r²SCAN run on tetragonal BaRhSi (No. 129) finished: max. atomic moment = 0.05 μ_B, J_s = 0.05 T, Fermi-level spin polarization magnitude = 49 %, lowest energy among non-FM spin configurations, referenced to FM = 19 meV per magnetic atom
r²SCAN run on monoclinic NaRuO2 (No. 12) finished: max. atomic moment = 0.65 μ_B, Fermi-level spin polarization magnitude = 100 %
r²SCAN run on Na3Fe2O6 (C2) finished: V/N = 11.2 Å³/atom
r2SCAN+rVV10 run on trigonal Ni2TiS3 (No. 164) finished: V/N = 15.7 Å³/atom
GGA-PBE run on hexagonal LiSc3Mg3Si2 (No. 189) finished: formation energy from the elements = -0.35 eV atom⁻¹
HSE06 run on tetragonal KCu4Br5 (No. 82) finished: theoretical minimum direct band gap = 2.49 eV, density ρ = 4.27 g/cm³
HSE06 run on rhombohedral BAsO3 (No. 161) finished: theoretical electronic band gap = 5.39 eV
r²SCAN run on NaSe (Amm2) finished: net magnetic moment μ = 0.00 Bohr magnetons per atom
r2SCAN+U run on rhombohedral LiInO2 (No. 166) finished: formation energy from the elements = -2.00 eV atom⁻¹
r2SCAN+U run on orthorhombic Mn(BF4)F (No. 36) finished: V/N = 14.8 Å³/atom
r2SCAN+U+rVV10 run on tetragonal Cs2PbCrCl6 (No. 128) finished: theoretical minimum direct band gap = 1.10 eV
r²SCAN run on orthorhombic RhNbO4 (No. 35) finished: V/N = 11.2 Å³/atom